{"compound": "trigonal MoSiC2", "space_group": "P3m1", "method": "PW91", "density of states within about 0.2 eV of the Fermi energy [states/eV per atom]": 0.463}
{"compound": "CdI2-type magnesium diiodide", "system": "sheared by +1.12% between the [1-100] and [11-20] axes", "method": "PBE+D3(BJ)+SOC", "E_strained − E_unstrained [meV/atom]": 0.226, "shear stress τ [GPa]": 0.198}
{"compound": "MgSnO2", "space_group": "P4mm", "system": "on the lattice of CdSnO2", "method": "vdW-DF2", "directional harmonic mean hole mass ⟨1/m_h*⟩⁻¹ [m_0]": 1.694}
{"compound": "orthorhombic FeCoB", "space_group": "Fmmm", "system": "+1.6% (100) biaxial strain", "method": "GGA-PBE", "magnetic moment per atom [μB per atom]": 1.04}
{"compound": "monoclinic Fe2Co2Pd3Ni", "space_group": "P2/m", "method": "PW91", "cell volume per atom [Å^3/atom]": 13.1}
{"compound": "rhombohedral Rb4EuCl6", "space_group": "R-3c", "method": "PBE+U", "a-axis lattice constant [Å]": 13.02, "lattice constant c [Å]": 16.06}
{"compound": "tetragonal InBP2", "space_group": "P-4m2", "method": "SevenNet-0 (machine-learned potential)", "cell volume per atom [Å^3/atom]": 17.6}
{"compound": "monoclinic BaCaHf2O6", "space_group": "Pm", "method": "GGA-PBE", "remark": "doubtful: it includes the strain energy of another functional's geometry", "formation energy per atom [eV atom⁻¹]": -3.33}
{"compound": "24R-carborundum", "system": "+1% (0001) biaxial strain", "method": "MACE-MPA-0 (machine-learned potential)", "E_strained − E_unstrained [meV/atom]": 3.724, "average in-plane normal stress (+ tensile, − compressive) [GPa]": 5.571}
{"compound": "Cu3Ag3Sn2", "space_group": "R3m", "method": "r²SCAN", "density of states within about 0.2 eV of the Fermi energy [states/eV per atom]": 0.224}
{"compound": "1T'-molybdenum(IV) telluride", "method": "PBE+D3(BJ)", "density of states within about 0.4 eV of the Fermi energy [states/eV per atom]": 0.368}
{"compound": "rhombohedral RuAl2B6", "space_group": "R-3m", "system": "R-3m ordering, 42% unlike pairs", "method": "PET-OMAD-S (machine-learned potential)", "formation energy per atom [eV atom⁻¹]": -0.05}
{"compound": "cubic ordered Al0.75In0.25", "space_group": "Pm-3m", "system": "(111) biaxial strain, ε_∥ = +1.5%, ε_⊥ = 0", "method": "LDA", "minimum optical phonon frequency ω_min at the Γ point (imaginary modes negative) [cm^-1]": 68.76}
{"compound": "orthorhombic CsO3Cl", "space_group": "Pnma", "system": "+1.2% (001) biaxial strain", "method": "r²SCAN", "remark": "doubtful", "directional harmonic mean hole mass ⟨1/m_h*⟩⁻¹ [m_0]": 5.444}
{"compound": "monoclinic ordered Si0.5Ge0.5", "space_group": "Pm", "system": "+1.6% uniaxial deformation along [010]", "method": "GW (G₀W₀@PBE)", "calculated E_g (direct) [eV]": 0.600}
{"compound": "hexagonal tungsten silicide", "method": "r²SCAN", "a-axis lattice constant [Å]": 4.581, "lattice constant c [Å]": 6.613, "volumetric mass density [g/cm3]": 9.948, "⟨d_NN⟩ [Å]": 2.564, "shortest bond length from W to its first coordination sphere [Å]": 2.577, "maximum first-shell W–neighbour separation r_max [Å]": 2.670, "observed": "a = 4.614, c = 6.414 Å (hexagonal), density = 10.12 g/cm³ (CrSi2 type (C40), X-ray density)"}